Calculated properties

4-atom zinc nucleus on clean TiN(111) (Ti-terminated), lowest flat-lying form | PBEsol (remark: the slab's magnetism may be an artefact) | minimum intra-cluster Zn-Zn bond length: 2.69 Å | nearest-neighbour distance to surface Ti: 2.53 Å | Q_Bader of the cluster: -1.88 e | Hirshfeld-partitioned net spin moment on the supported cluster: 0.0 μB | cluster–substrate binding energy excluding the relaxation of the detached cluster (positive = bound): 7.41 eV